Crystal	Space group	System	Functional	Intragranular κ_lat along the a axis (grain size 100 nm) [W m⁻¹ K⁻¹]	Single-grain lattice thermal conductivity κl (b axis, 100 nm grain) [W m⁻¹ K⁻¹]	Single-grain lattice thermal conductivity κl (c axis, 100 nm grain) [W m⁻¹ K⁻¹]
HgIn4As4Se	No. 160	at T = 600 K	r2SCAN+rVV10	1.3	1.3	0.48